First-principles data

Ag2 Hg1 O4 Si1 (Pc, no. 7), -0.8% uniaxial deformation along [010] by GGA-PBEsol -> d_max from Hg to its first coordination shell 2.341 Å, mean lateral strain ε_lat 0.371 %
YTaIBr7 (P1) by r2SCAN+rVV10 -> CBM effective mass 1.62 m0
C2 N4 O1 Y2 (C2/c, no. 15), ε_biax = +0.5% in the (001) plane by GGA-PBE -> unit-cell edge length a 12.93 Å, lattice constant b 5.945 Å, c 5.857 Å, D_calc 4.169 g/cm3, average nearest-neighbor distance ⟨dNN⟩ 1.588 Å, shortest C–X distance (X in the first shell) 1.232 Å
Al2 Co1 Ni1 (Fm-3m, no. 225) by r²SCAN -> electronic density of states near the Fermi level (within about 0.2 eV) 0.208 states/eV per atom, average Fermi velocity 8.814 10⁵ m/s, electron spin polarization in an energy window around EF 42.99 %, Hill shear modulus 113.5 GPa, Young's modulus E in the Hill approximation 279.4 GPa, elastic stiffness coefficient c11 278.3 GPa